Simulation summary

We ran r²SCAN+rVV10 on a free-standing (110) film of 10 cation layers cut from monoclinic (P21/c) Hf0.5Zr0.5O2 (Hf and Zr in alternate planes, bare) (remark: not checked against measurements) and found that its spacing between cation layers 7 and 8 (counted from the face with the higher vacuum level) is 1.442 Å, its spacing between cation layers 8 and 9 (counted from the face with the higher vacuum level) is 2.257 Å and its spacing between cation layers 9 and 10 (counted from the face with the higher vacuum level) is 1.271 Å.

We ran r²SCAN+rVV10 on a freestanding (101)-oriented HfO2 thin film 8 cation layers thick, cut from the ferroelectric orthorhombic Pca2_1 phase (polar axis c, with 4 H2O taken up on each face and 1 × (H⁺ taken off on the positive face and H⁺ added on the negative face) per 36 Å² cell) (remark: not checked against measurements) and found that its spacing between cation layers 7 and 8 (counted from the polarization's positive face) is 1.782 Å.